crystal	symmetry	case	functional	largest shift of a host atom [Å]
SnGe₂Te₃	P3m1	Oᵢ (q = 0) center, cell size N_atoms = 24	r²SCAN+rVV10	0.981